Calculated properties

layered hexagonal aluminum nitride(0001) slab (#194), 14.6 Å thin film
functional: LDA
ionization potential: 5.51 eV
experimental value: AlN (P63mc): ionisation energy 9.5 eV (air-exposed epitaxial film, unchanged after sputter and anneal, synchrotron ARUPS)